DFT results

amorphous InGaZnO4, Ga atom (bonded to 4 O; 3.27 Å from the defect) at interstitial H (charge +1; as a hydroxyl; nearest metals Ga at 2.5 Å, In at 2.6 Å, In at 2.8 Å, Zn at 2.8 Å and Ga at 2.8 Å); HSE06 on r²SCAN geometries (remark: such values missed their lab check; a learned potential made the glass); gallium-71 quadrupolar coupling C_Q: -13.4 MHz
diamond cubic Si (space group #227), Se–Se defect pair (Se_{Si}–Se_{Si}), spin-polarized, total moment 1 μB at charge state +1 and 0 μB at charge state 0; HISS (remark: depends on the cell's size; such values missed their lab check); ΔE_rel at q = +1, initial geometry q = 0: 0.01 eV; Huang–Rhys factor for lattice relaxation after the charge-state change 0 → +1, evaluated in charge state +1: 0.58; effective harmonic phonon energy of the q = +1 potential energy curve in the +1/0 configuration coordinate diagram: 25 meV; ΔE_rel at q = 0, initial geometry q = +1: 0.01 eV; Huang–Rhys factor for lattice relaxation after the charge-state change +1 → 0, evaluated in charge state 0: 0.56; effective harmonic phonon energy of the q = 0 potential energy curve in the +1/0 configuration coordinate diagram: 25 meV
gaseous PCl2(NHMe), name: dichloro(methylamino)phosphine; binary-encounter-Bethe (BEB) theory on Hartree-Fock orbitals with an ωB97M-V threshold (remark: not checked against measurements); maximum total electron-impact ionization cross section: 14.1 Å²; incident electron energy at maximum ionization cross section: 72 eV
Zn-doped polar orthorhombic Hf₀.₅Zr₀.₅O₂ (Pca2₁) with Zn on 6.25% of cation sites and charge-compensating vacancies on 3.12% of O sites, σ = 0, single SQS configuration, Hf₁₅Zr₁₅Zn₂O₆₂; DFT-PBEsol; direction-averaged clamped-strain static permittivity: 24.6; static relative permittivity εr along the long axis a at constant strain: 21.4; ε22(0), electronic plus ionic, at fixed strain: 25.7; static k value along the polar c axis at fixed strain: 26.8